Computed values

* (-111)-oriented β-ZrF4 surface, reaction Zr* + 4 F* + 4 SiBr4(g) → Zr vacancy + ZrBr4(g) + 4 SiFBr3(g) at a top Zr atom (originally bonded to 6 F), A = 1.80 nm² per surface cell: r2SCAN+rVV10 (remark: this method missed its lab check on which materials etch) total reaction energy per atom removed 1.24 eV
* (0001) surface of β-Si3N4 covered with NH2 (6.0 nm⁻²) and NH (6.0 nm⁻²), reaction N-H* + N-ZnEt* → (N)2Zn* + C2H6 (later ligand exchange; following N-H* + ZnEt2 → N-ZnEt* + C2H6; the grafted Zn is bonded to one N and one NH2 of the surface), lateral cell size 1.50 nm²: rev-vdW-DF2//r2SCAN+rVV10 (remark: not checked against measurements; may be largely strain) energy of reaction including desorption of the gaseous product 0.57 eV, energy change to the adsorbed products, before desorption 0.42 eV, energy required to desorb the gaseous product 0.16 eV
* cubic gallium phosphide, W_Ga, charge +1, spin 1, about Td symmetry, nucleus: Ga with 4 P at 2.36 to 2.37 Å, 7.71 Å from the atom with the most spin, mean of 12 alike: PBEsol on HSE06 geometries N↑ − N↓ in the atom's Voronoi cell 0.002 electrons
* missing O atom with N added, near the boundary of amorphous SiO2 on amorphous InGaZnO4, 0.3 Å into the a-SiO2 from interface 1: r2SCAN meta-GGA (remark: one site in one model; shallow levels aren't counted; the passivant doesn't stay bonded at the defect; includes a wider rearrangement of the stack; a more oxidized form may be more stable; its depth differs with its charge) stable charge state at the VBM of amorphous InGaZnO4 5 e
* AlN (space group P63mc), Ca on Al's site at the threading edge (a-type) dislocation, Burgers vector 1/3⟨11-20⟩, line along [0001], glide plane (1-100), core structure: 4 ring, one defect per 10.0 Å of line: r2SCAN meta-GGA (remark: this method missed its lab check in Si; the clean core has a lower form, which was corrected for) binding energy to the dislocation (positive = attractive) at a Fermi level 0.56 eV above the VBM 3.80 eV, binding energy to the dislocation (positive = attractive) at a Fermi level 3.09 eV above the VBM 3.66 eV
* clean GaSb(110), etch step *Ga + *SbH2 + HBr(g) → *Ga-Br + SbH3(g) (HBr turning SbH2 into SbH3; once the site has reacted with 2 HBr), 1.58 nm² slab model: HSE06-D3(BJ)//r2SCAN+rVV10 (remark: not checked against measurements; a higher saddle may lie on the way; the barrier may be largely the molecule's release from another site; the saddle covers only a later part of the step) activation energy Ea with respect to the adsorbed reactant state 0.72 eV, transition-state energy relative to the separated reactants 0.10 eV
* SiO2(101) (α-cristobalite, 4.9 single silanols/nm²), band of the torsion of OH bonded to Si (one mode per cell) at the reacting site after the step O-H* + Hf(MeCp)2Me(OMe) → O-Hf(MeCp)Me(OMe)* + MeCpH, A_cell = 1.6 nm²: DFT (PBEsol) (remark: not checked against measurements; the product may have lower forms) infrared intensity per cell for polarization perpendicular to the surface 8.0 km/mol
* cubic boron nitride, Zn on the B site, charge 0, spin 1/2, about C3v symmetry, nucleus: B with 4 N at 1.50 to 1.58 Å, 3.19 Å from the atom with the most spin, mean of 6 alike: HSE06 hybrid DFT (remark: the sign means little, as η is near 1) CQ(¹¹B) -0.46 MHz, asymmetry of the EFG tensor 0.98
* single Cr adatom at a close-packed step of Ni(100): RPBE dNN(Ni) at the step foot 2.49 Å, AIM atomic charge at the step's foot 0.61 e, absolute Hirshfeld spin magnetic moment at the base of the step 3.87 μ_B
* a-InGaZnO4 (low density, 5.53 g/cc), In atom (bonded to 5 O; 2.53 Å from the defect) at interstitial H (charge +1; as a hydroxyl; nearest metals In at 2.5 Å, In at 2.6 Å, Ga at 2.9 Å, In at 3.2 Å and In at 3.5 Å): HSE06 on r2SCAN geometries (remark: such values missed their lab check, which had only other elements; a learned potential made the glass) indium-115 quadrupolar coupling C_Q 350 MHz
* orthorhombic hafnium oxide (HfO2) (space group Pca21), H_i-Sc_Hf associate, charge-state-specific ground-state geometry: r2SCAN meta-GGA (remark: not checked against measurements) relaxation volume at charge -2, Fermi level at the top of the valence band 4.7 Å^3, relaxation volume ΔV_rel of the -2 charge state, Fermi energy at the conduction band edge 1.1 Å^3, strain derivative of the defect formation energy, dE_f/dε, for biaxial tension in the (001) plane, q = -2, EF at the VBM -28 meV/%, formation energy change per unit tensile strain under [100] uniaxial stress, q = -2, EF at the valence band maximum 51 meV/%
* amorphous ternary oxide containing gallium and zinc in a mole ratio of 1 to 2, O atom (bonded to 2 Ga and 2 Zn; 3.19 Å from the defect) at interstitial H (charge -1; as a hydroxyl; nearest metals Zn at 2.2 Å, Zn at 2.4 Å, Zn at 2.4 Å, Zn at 2.4 Å and Zn at 2.7 Å): HSE06 on r2SCAN geometries (remark: such values missed their lab check; a learned potential made the glass; metals trap two of the electrons, and in HSE06 such forms are almost never as stable as charge +1; includes a lasting rearrangement of the glass; the sign means little, as η is near 1) ¹⁷O NMR quadrupolar coupling parameter C_Q -3.56 MHz
* pristine RuAl(110), C atom (bonded to 3 H and Si; one of 3 alike) of intact adsorbed SiMe3(OH), θ = 1.00 nm⁻²: RPBE ΔSCF on r2SCAN+rVV10 geometries (remark: not checked against measurements; the hole is probably overscreened in this small cell; a charge-transfer final state, so the main line may lie higher) core-level C 1s binding-energy shift (relative to C bonded to 3 H and Si in gaseous SiMe3(OH), after adding the adsorbate-free surface's work function) -0.04 eV
* In-Ga-Zn oxide (amorphous, 4:1:1 metal atomic ratio), O atom (neighbours Zn at 1.91 Å (which has 4 O), In at 2.07 Å (5 O), In at 2.15 Å (4 O); 3.46 Å from the defect) at an O vacancy (charge 0; the missing O was bonded to 3 In and 1 Zn; nearest metals In at 1.9 Å, In at 2.2 Å, Zn at 2.5 Å, In at 2.6 Å and Ga at 3.2 Å), 1 eV broadening applied, energy calibrant: measured ZnO peak: LAK with a full core hole on r2SCAN geometries (remark: such values missed their lab check; a learned potential made the glass) rising-edge energy at 0.25 Mb in the O K-edge absorption spectrum 530.96 eV, center of mass of the O K-edge XAS spectrum between 528 and 548 eV 538.18 eV, X-ray absorption peak energy Ep (O K edge, 1st of 3 peaks) 534.2 eV, energy of the 2nd of 3 maxima in the oxygen K-edge X-ray absorption spectrum 536.5 eV, energy position of peak 3 of 3 in the O K-edge absorption spectrum 539.8 eV
* In-Ga-Zn oxide (amorphous, 2:1:2 metal atomic ratio), O atom (bonded to 4 In; 3.37 Å from the defect) at an O vacancy (charge +2; the missing O was bonded to 3 In; nearest metals In at 2.3 Å, In at 2.4 Å, In at 2.5 Å, Zn at 3.2 Å and In at 3.4 Å): r2SCAN meta-GGA (remark: not checked against measurements; a learned potential made the glass; includes a lasting rearrangement of the glass; without the cell's charged background, about 0.2 eV higher per unit of positive charge; with the core hole its sign may differ) initial-state O 1s core-level binding energy shift relative to the O average in the defect-free film 0.52 eV, O 1s BE shift (initial state only, same atom, defective minus pristine) 0.07 eV
* aqueous-phase oxidation of the Si-Si bond of SiH3-SiH3 (Si cluster model) by HO2⁻, 1 further explicit water, etchant at 1 mol/L, an alternative to the lowest path found, multistep oxidation: DLPNO-CCSD(T)/CBS//B3LYP-D4 plus ωB97M-V/SMD solvation (remark: this method missed its lab check; with so few waters the barrier may be far off) largest free energy barrier at 25 °C measured from the reactants or any preceding minimum 32.4 kJ/mol